Computed values

Q: What does derived from HSE06, and from the study of self-trapping (r2SCAN, with the carrier's self-interaction removed), with any spin-orbit correction give for InAlCl₄ (P2₁2₁2₁)?
A: The calculated bandgap with any SOC correction, minus the depth of the hole polaron level is 2.37 eV.